Computed values

At the rev-vdW-DF2//r2SCAN+rVV10 level, the reaction C4H7O* + H2O → butanal + OH* at a full inhibitor layer of butanal (bound by butanal → C4H7O* + H*; 3.8 per nm²) on bare C54-TiSi2(001) (1.57 nm² cell) (remark: r2SCAN+rVV10 missed its lab check on layers' densities and losses; the saddle covers only part of the step; the slab has a lower form) shows an activation barrier (from the adsorbed state) of 0.16 eV and a transition-state energy (relative to the separated reactants) of -0.31 eV.